According to DFT (r2SCAN), LaAg3Al2 (Cmmm) has a formation energy of -0.36 eV atom⁻¹. At the SCAN+rVV10 level, In4BSb5 (R3m) shows a formation energy of 0.13 eV atom⁻¹. According to LAK, In4P2AsSb (I-4) (remark: doubtful: it includes the strain energy of another functional's geometry) has a formation energy of -0.39 eV atom⁻¹. According to DFT (LDA), InGaAl2P4 (Amm2) has a formation energy of -0.44 eV atom⁻¹. At the WC level, CaSnSSe (Pmm2) (remark: doubtful) shows a formation energy of -1.41 eV atom⁻¹. At the r²SCAN+rVV10 level, TaNbAs2 (Pc) (remark: doubtful: it includes the strain energy of another functional's geometry) shows a formation energy of -0.72 eV atom⁻¹. According to optB86b-vdW, TaPt2 (I4/mmm) has a formation energy of -0.75 eV atom⁻¹. At the DFT (r2SCAN) level, Cs2Pb2BrCl5 (Cm) shows a formation energy of -1.75 eV atom⁻¹. According to PET-OMat-S (machine-learned potential), BeAu2SnS4 (I-4) has a formation energy of -0.30 eV atom⁻¹. According to DFT (r2SCAN), Nb4CN (C2/m) has a formation energy of -0.79 eV atom⁻¹. According to DFT (r2SCAN), Pt3O8 (R-3) has a formation energy of -0.24 eV atom⁻¹. At the rSCAN level, InGa2Al2As5 (Imm2) (remark: doubtful: it includes the strain energy of another functional's geometry) shows a formation energy of -0.51 eV atom⁻¹.